Within r2SCAN+rVV10 with HSE06 band edges, a film of Ir(111) on rhombohedral trifluoride-structured AlF$_3$(11$\bar{2}$0) is found to have an electron barrier height of 2.35 eV.

Within r2SCAN+rVV10, a film of SrF$_2$(111) [Fm$\bar{3}$m] on BaAgSb(0001) [P6$_3$/mmc] is found to have a W$_{sep}$ of 0.288 J/m^2, a shortest distance across the interface of 2.66 Å and an interfacial dipole energy of 0.0195 eV.

Within r2SCAN+rVV10, a film of Au(111) [Fm$\bar{3}$m] on MoSe$_2$(0001) [P6$_3$/mmc] (remark: this method failed a lab check: work of separation) is found to have a W$_{sep}$ of 0.704 J/m^2.

the Ru$_3$Al/HfO$_2$ interface was studied in r2SCAN meta-GGA (remark: a learned potential made the glass), where its vacuum work function of the separated metal slab equals 4.37 eV and its unrelaxed work of separation equals 2.42 J/m^2.

Within r2SCAN meta-GGA, YHfN$_2$F (space group No. 164) is found to have a formation energy from the elements of -2.5 eV per atom.

Within r2SCAN+rVV10 with HSE06 band edges, ThCu$_2$P$_2$(0001) [P$\bar{3}$m1] on an YSF(0001) [P6$_3$/mmc] substrate is found to have a valence band offset (ThCu$_2$P$_2$ relative to YSF) of 2.22 eV and a conduction band offset (ThCu$_2$P$_2$ relative to YSF) of -0.967 eV.

Within r2SCAN+rVV10, a film of PtSb(10$\bar{1}$0) [P6$_3$/mmc] on HfO$_2$(10$\bar{1}$) [P2$_1$/c] (remark: this method failed a lab check: work of separation) is found to have a W$_{sep}$ of 0.562 J/m^2.

SrSnO$_3$(001) [Pnma] on a ZnSe(110) [F$\bar{4}$3m] substrate was studied in r2SCAN+rVV10 with HSE06 band edges, where its valence band offset (SrSnO$_3$ relative to ZnSe) equals -2.56 eV and its conduction band offset (SrSnO$_3$ relative to ZnSe) equals -1.32 eV.

Within r2SCAN meta-GGA, Ca$_4$BiSb$_3$ (space group No. 156) is found to have a formation energy from the elements of -1.1 eV per atom.

a film of CdS(110) [F$\bar{4}$3m] on KMnF$_3$(110) [Pm$\bar{3}$m], fit 2 was studied in r2SCAN+rVV10, where its W$_{sep}$ equals 0.769 J/m^2, its shortest distance across the interface equals 2.39 Å and its interfacial dipole energy equals 0.343 eV.

Fm-3m LiI(100) on P63mc CdSe(10-10) was studied in r2SCAN+rVV10 with HSE06 band edges, where its valence band offset (LiI relative to CdSe) equals -0.521 eV and its conduction band offset (LiI relative to CdSe) equals 2.99 eV.

the β-(In$_x$Ga$_{1-x}$)$_2$O$_3$ (x = 0.125)–β-(Al$_x$Ga$_{1-x}$)$_2$O$_3$ (x = 0.125) heterointerface on a ($\bar{2}$01) β-Ga$_2$O$_3$ substrate was studied in a dielectric-dependent hybrid + SOC (remark: this method failed a lab check: barrier for holes), where its valence band offset (β-In$_{0.25}$Ga$_{1.75}$O$_3$ relative to β-Al$_{0.25}$Ga$_{1.75}$O$_3$) equals 0.167 eV.

Within r2SCAN+rVV10 with HSE06 band edges, ZnS(110) [F$\bar{4}$3m] on an Y$_6$WO$_{12}$(01$\bar{1}$2) [R$\bar{3}$] substrate is found to have a valence band offset (ZnS relative to Y$_6$WO$_{12}$) of 1.68 eV and a conduction band offset (ZnS relative to Y$_6$WO$_{12}$) of 0.665 eV.

Within r2SCAN meta-GGA, the Y$_5$Si$_3$/Si(111) metal-semiconductor junction is found to have an interfacial energy per unit area (γ$_{int}$) of 0.470 J/m^2.

Within r2SCAN+rVV10, a film of CdBr$_2$(0001) [P6$_3$mc] [4H polytype] on Pr$_2$O$_3$(0001) [P$\bar{3}$m1] is found to have a W$_{sep}$ of 0.348 J/m^2, a shortest distance across the interface of 3.44 Å and an interfacial dipole energy of -0.288 eV.

Within r2SCAN+rVV10, P4/nmm PbClF(001) on Cmcm SnSe(010) is found to have a W$_{sep}$ of 0.303 J/m^2, a shortest distance across the interface of 3.45 Å and an interfacial dipole energy of -0.134 eV.

Within HSE06 hybrid DFT, ZnS (space group No. 55) is found to have a calculated lowest direct bandgap of 3.45 eV. Experiment gives ZnS (β, F-43m) a band gap of 3.6 eV (0 K).

wurtzite-derived BeSiN$_2$ was studied in r2SCAN meta-GGA, where its calculated VBM–CBM gap equals 5.8 eV.

Within r2SCAN+rVV10, a film of Cu(110) [Fm$\bar{3}$m] on PtCoO$_2$(01$\bar{1}$2) [R$\bar{3}$m], fit 2 is found to have a W$_{sep}$ of 2.19 J/m^2, a shortest distance across the interface of 1.98 Å and a contact potential of -0.512 eV.

a film of Ga$_2$O$_3$(01$\bar{1}$2) [R$\bar{3}$c] on SnNb$_2$O$_6$(100) [C2/c] was studied in r2SCAN+rVV10, where its W$_{sep}$ equals 0.889 J/m^2, its shortest distance across the interface equals 2.18 Å and its interfacial dipole energy equals 0.419 eV.

Within r2SCAN+rVV10, a film of Pt$_2$Si(101) [I4/mmm] on ZnS(110) [F$\bar{4}$3m] is found to have a shortest distance across the interface of 2.39 Å and an interfacial dipole energy of -0.251 eV.

Within r2SCAN+rVV10, I4/mmm Rb2HgO2(001) on Fd-3m CoAl2O4(100) is found to have a shortest distance across the interface of 1.84 Å and an interfacial dipole energy of -4.74 eV.

Within r2SCAN+rVV10 with HSE06 band edges, Pm-3m YbHg(111) on P63/mmc Na3Sb(0001) (remark: this method failed a lab check: a barrier's change between two metals on one substrate) is found to have an electron barrier height of -0.143 eV and a hole barrier height of 1.03 eV.

Within r2SCAN with HSE06 band edges, ZrSi2 on BeTe(110) (remark: this method failed a lab check: a barrier's change between two contacts on one III–V crystal; this method failed a lab check: a barrier's change between two nitrides or other such compounds on Si or Ge) is found to have an electron barrier height of 1.87 eV and a hole barrier height of 0.541 eV.